First-principles data

An interstitial nickel atom in 3C-CSi (F-43m) (uncharged defects at 1E20/cm3, 300 K, relaxation-time approx.) was studied in PBEsol (partly with r2SCAN force constants) + T-matrix and Boltzmann transport (remark: the same calculation in r2SCAN missed its lab check; may not be converged in the phonon mesh), where its phonon frequency (below which 50% of the heat is carried) equals 2.9 THz and its phonon mean free path (below which 50% of the heat is carried) equals 670 nm.